Q: What does RPBE//r2SCAN+rVV10 give for the reaction Ga(CH3)3(g) → Ga(CH3)2* + CH3* (dissociative adsorption; Ga(CH3)2 goes to the N rest atom and CH3 to the Al adatom) at an adatom and the nearest rest atom (bare Al and bare N) on clean AlN(000-1)-(2×2) with Al adatoms (in-plane supercell area 1.00 nm²) (remark: not checked against measurements)?
A: The pre-reaction adsorption energy, negative when bound is -1.39 eV and the reaction energy relative to the separated reactants is -2.32 eV.

Q: What does rev-vdW-DF2//r2SCAN+rVV10 give for the reaction O-SiMe3* + ZnEt2 → O-ZnEt* + SiMe3Et (inhibitor's displacement; following O-H* + SiMe3(NMe2) → O-SiMe3* + HNMe2; the grafted Si is bonded to one O of the surface) on hydroxyl-covered α-Al2O3(0001) surface bearing 15.3 bridging OH groups nm⁻² (in-plane supercell area 1.37 nm²) (remark: not checked against measurements)?
A: The pre-reaction adsorption energy, negative when bound is -0.59 eV, the energy of reaction between isolated reactants and isolated products is -0.03 eV, the reaction energy at the most stable site found, from separated reactants to separated products is -0.31 eV, the reaction energy from separated reactants to adsorbed products, before desorption is -0.50 eV and the desorption energy of the gas-phase product is 0.47 eV.

Q: What does r2SCAN+rVV10 give for the etch step (*Si)2(*SiH)SiH + HF(g) → (*Si)2SiHF + *SiH2 (HF breaking the Si-Si dimer bond) on Si(100)-(2×1):H with one H on each dimer atom (1.18 nm² slab cell) (remark: not checked against measurements)?
A: The binding energy of the reactant on the surface before reaction (negative if bound) is -0.23 eV and the reaction energy from the separated reactants to the product is -1.25 eV.

Q: What does HSE06-D3(BJ)//r2SCAN+rVV10 give for the etch step (*O)2Si(OH)2 + HF(g) → (*O)2SiF(OH) + H2O(g) (HF replacing OH) on α-quartz SiO2(0001) with 9.7 geminal silanols per nm² (1.44 nm² cell) (remark: not checked against measurements)?
A: The binding energy of the reactant on the surface before reaction (negative if bound) is -0.55 eV, the E_rxn, isolated reactants to isolated products is 0.02 eV, the reaction energy from the separated reactants to the separated products, at the best site found is -0.07 eV, the reaction energy from the separated reactants to the adsorbed products, before desorption is -0.52 eV and the desorption energy of the volatile product is 0.54 eV.

Task: estimate the HSE06-D3(BJ)//r2SCAN+rVV10 result for the reaction SiH3Cl(g) → SiH2Cl* + H* (dissociative adsorption) at the two atoms of one dimer (bare Ge and bare Ge) on clean Ge(001)-2×1 (2.56 nm² cell) (remark: not checked against measurements).
Answer: pre-reaction adsorption energy, negative when bound -0.46 eV and reaction energy relative to the separated reactants -1.73 eV

Q: What does r2SCAN+rVV10 give for the reaction BH3(g) → BH2* + H* (dissociative adsorption; BH2 goes to the C atom and H to the Si atom) at an atom of a step's edge and a top atom bonded to it (bare Si and bare C) on otherwise hydrogen-covered (000-1) face of 4H-SiC with bilayer steps (in-plane supercell area 2.62 nm²) (remark: not checked against measurements)?
A: The pre-reaction adsorption energy, negative when bound is -2.09 eV and the reaction energy relative to the separated reactants is -3.35 eV.

Q: What does HSE06-D3(BJ)//r2SCAN+rVV10 with a ωB97M-V cluster correction give for the reaction SiHCl3(g) → SiHCl2* + Cl* (dissociative adsorption; SiHCl2 goes to the Ge atom and Cl to the Si atom) at two bonded surface atoms (bare Si and bare Ge) on hydrogen-passivated silicon (110) surface outside the reaction site (in-plane supercell area 1.25 nm²) (remark: not checked against measurements)?
A: The pre-reaction adsorption energy, negative when bound is -0.49 eV and the reaction energy relative to the separated reactants is -2.27 eV.

Task: estimate the rev-vdW-DF2//r2SCAN+rVV10 result for the etch step (*N)2(*NH)Si(SH) + HF(g) → (*N)2SiF(SH) + *NH2 (HF breaking the Si-N back bond (to *NH)) on β-Si3N4(0001) with 6.0 NH2 and 6.0 NH per nm² (1.50 nm² cell) (remark: not checked against measurements).
Answer: initial-state adsorption energy E_ad (negative for binding) -0.69 eV and reaction energy from separated reactants to product 1.35 eV

Task: estimate the RPBE//r2SCAN+rVV10 result for the reaction O-H* + AlMe2(OiPr) → O-AlMe(OiPr)* + CH4 (first ligand exchange) on hydroxylated monoclinic HfO2(-111), with 2.3 terminal OH and 2.3 bridging OH per nm² (A_cell = 1.31 nm²) (remark: not checked against measurements).
Answer: reactant E_ad (negative for exothermic adsorption) -0.91 eV, E(separated products) − E(separated reactants) -2.65 eV, reaction energy from separated reactants to separated products at the most favorable site found -2.88 eV, reaction energy from isolated reactants to adsorbed products (before desorption) -2.40 eV and E_des of the gas-phase product -0.24 eV

Q: What does rev-vdW-DF2//r2SCAN+rVV10 give for the ligand transfer F* + SiCl2(CH3)2 → Cl* + SiFCl(CH3)2, which hands Cl to a top Ti atom (originally bonded to 4 O and 2 F) on fluorinated anatase TiO2(101) surface bearing 10.3 F per nm² (1.16 nm² slab cell) (remark: not checked against measurements)?
A: The binding energy of the reactant on the surface before reaction (negative if bound) is -0.30 eV, the E_rxn, isolated reactants to isolated products is -0.24 eV and the reaction energy from the separated reactants to the adsorbed products, before desorption is 0.28 eV.

Task: estimate the RPBE//r2SCAN+rVV10 result for the ligand transfer F* + AlH(CH3)2 → H* + AlF(CH3)2, which hands H to a top Zn atom (originally bonded to 4 F and 1 O) on fluorinated (10-10) facet of wurtzite-phase ZnO carrying 11.9 F per square nanometre (1.34 nm² slab cell) (remark: not checked against measurements; the surface is metastable, as it has a lower form).
Answer: binding energy of the reactant on the surface before reaction (negative if bound) -0.95 eV, E_rxn, isolated reactants to isolated products -0.97 eV, reaction energy from the separated reactants to the adsorbed products, before desorption -1.61 eV, desorption energy of the volatile product 0.64 eV and ΔE_rxn (separated reactants → separated products, lowest-energy surface configuration found) -1.05 eV